Computed values

Compound, Case, Theory, Hole eff. mass (directional harmonic avg.) [mₑ]
tetradymite-type Bi2Se2Te, "sheet, number of layers: 1", LDA, 0.670